Computed values

- aluminum nitride (F-43m), at 9 GPa: r2SCAN meta-GGA mean electron effective mass 0.37 electron masses
- xenon difluoride (I4/mmm), -0.75% uniaxial strain along [001]: rVV10 mean electron effective mass 1.10 electron masses
- SnHg3S4 (P-43m), +1% biaxial strain in the (001) plane: DFT-LDA (remark: doubtful: the gap is so narrow that the bands may be inverted) mean electron effective mass 0.28 electron masses
- InAl<sub>2</sub>P<sub>3</sub> (C2/m): SCAN (remark: doubtful) mean electron effective mass 0.25 electron masses